Simulation summary

Hg2Al3GaSe4 in Cm; HSE06; computed VBM–CBM gap: 1.82 eV